First-principles data

crystal & symmetry & system & method & remark & maximum zone-center phonon frequency (no LO-TO splitting) [1/cm] \\
\hline
orthorhombic ReRh$_{2}$ & Cmcm & at 2.5 GPa & r²SCAN & without LO-TO splitting & 263 \\
cubic AlCuNiZr & F$\bar{4}$3m & -0.75% biaxial strain in the (001) plane & HSE06 & without LO-TO splitting & 282 \\
rhombohedral EuHO & R$\bar{3}$m & -4.5% biaxial strain in the (0001) plane, other dimensions held & r²SCAN & without LO-TO splitting & 1070 \\
rhombohedral AuBrO$_{2}$Sr$_{2}$ & R$\bar{3}$m & - & PET-OMAD-S (machine-learned potential) & without LO-TO splitting & 581 \\
tetragonal Ag$_{2}$BaInMg & I$\bar{4}$m2 & - & HISS & without LO-TO splitting & 178 \\
TiPdNiAu & I-4m2 & - & GGA-PBEsol & without LO-TO splitting & 232 \\
In6SbPTe4 & C2/m & - & SevenNet-l3i5 (machine-learned potential) & without LO-TO splitting & 184 \\
GeC & P-6m2 & -2% biaxial strain in the (0001) plane & GGA-PBEsol & without LO-TO splitting & 951 \\